r2SCAN+rVV10 with the gap of HSE06, with independent particles predicts that Zn₂SiTe₄ in I4̄, tetragonal has a maximum principal long-wavelength index of refraction of 2.97 and a Wemple–DiDomenico oscillator energy of 4.4 eV.